Crystal; Space group; System; Method; Remark; Lower limit of the stable charge states [e]
zinc-blende InP; F-43m; Ge on P's site; DD-RSH-CAM; this method missed its lab check; -1
wurtzite beryllia; P63mc, No. 186; ruthenium-for-beryllium substitution (Ru_Be); HSE06; a further charge may be stable; -4
B-tantalum(V) oxide; -; vanadium-for-tantalum substitution; HSE06; "a charge may not be stable; this method missed its lab check"; -3
HfO2; Pca21; N on O's site, on the 4a site with 3 Hf + 1 O neighbours at a mean 2.21 Å; DD-RSH-CAM; "a further charge may be stable; this method missed its lab check"; -1
3C-SiC; F-43m; Na on Si's site; HSE06; "a further charge may be stable; a charge may not be stable"; -2
zinc blende GeSi; -; nickel-for-germanium substitution (Ni_Ge); r2SCAN with HSE06 band edges; "a further charge may be stable; a charge may not be stable; this method missed its lab check"; -2
beta-silicon nitride; -; manganese interstitial defect (Mn_i); DD-RSH-CAM; "a lower state may be missing; the carriers may be the host's own; a charge may not be stable; this method missed its lab check"; -3
ferroelectric orthorhombic zirconium oxide; -; titanium-for-zirconium substitution (Ti_Zr); r2SCAN with HSE06 band edges; this method missed its lab check; -2
3R-MoS2; R3m; La on Mo's site; DD-RSH-CAM; "a charge may not be stable; this method missed its lab check"; -3
alpha-arsenic(III) selenide; -; gallium-for-arsenic substitution (Ga_As), site 4e (3 × Se, mean bond length 2.42 Å); r2SCAN+rVV10 with HSE06 band edges; "a further charge may be stable; a charge may not be stable; a lower state may be missing"; -2
HZO; Cmmm, No. 65; lanthanum-for-zirconium substitution (La_Zr); DD-RSH-CAM; "a lower state may be missing; a further charge may be stable; this method missed its lab check"; -1